DFT results

Formula; System; Theory; Remark; Rh_Si defect formation energy with chemical potentials from solid Rh and solid Si [eV]; Segregation energy ΔE_seg referenced to a like site 4.2 Å beneath the surface (negative values favour this site) [eV]
substitutional Rh at the Si site 1.4 Å below the Si-terminated (011) surface of MnP-type RhSi; axes b < a < c; BEEF-vdW on rescaled rev-vdW-DF2 geometries; the same calculation in rev-vdW-DF2 missed its lab check on pure metals; 2.75; -0.40